{"formula": "bare Mo(110)", "case": "one impact of a neutral 35 eV Ar atom, incident along the normal, aimed at a point 0.1 Å from the highest Mo atom, on a line that passes 0.10 Å from Mo at the top and 1.47 Å from Mo 2.1 Å below the top, slab at 0 K, at the moment of the greatest force on the projectile", "xc": "r2SCAN molecular dynamics", "remark": "one trajectory, not a mean", "force on the projectile [eV/Å]": 92.9, "distance from the projectile to the nearest Mo atom [Å]": 1.43, "depth of the projectile (below the host's highest atom, negative above it) [Å]": -1.32, "kinetic energy of the projectile [eV]": 1.99}